DFT results

DFT (PBE) run on tetragonal GaScN₂ (space group P4/mmm), under uniaxial strain of +1.6% in the [110] direction finished: strain energy per atom = 2.118 meV atom⁻¹, uniaxial tensile stress (negative in compression) = 3.849 GPa
hybrid DFT (HSE06) run on TiZrSeS₃O₂, 2D sheet, biaxially strained in plane by +1% finished: calculated band gap = 1.72 eV
PET-MAD-S 1.6 (machine-learned potential) run on hexagonal Pb₃La₅ (space group P6₃/mcm), +2.4% isotropic strain within the (0001) plane finished: strain energy per atom = 7.533 meV atom⁻¹, average in-plane stress (tensile positive) = 1.369 GPa
PBE+D3(BJ) run on trigonal Zn₂PI (space group P3m1) (remark: doubtful) finished: static dielectric constant = 11.7
EAM (force field) run on bcc elemental iron finished: bulk modulus = 166 GPa [experiment: bulk modulus 170 GPa (293 K)]
PET-OMAD-S (machine-learned potential) run on tetragonal Nb₂SiN (space group P4/mmm), sheared by +0.75% between the [110] and [001] axes finished: strain energy per atom = 0.137 meV atom⁻¹, τ = 0.401 GPa
GLLB-SC run on trigonal MoWSSe₃ (space group P3m1), -2.25% isotropic strain within the (0001) plane finished: effective mass of electrons = 0.44 m_e
mBJ run on MnAl2O4 spinel (space group Fd-3m) finished: highest spin magnetic moment among all atomic sites = 4.447 μ_B [experiment: ordered moment 3.58 μB (spinel, for Mn, 4.2 K, tetrahedral site, inversion 0.042, not corrected for inversion, neutron diffraction)]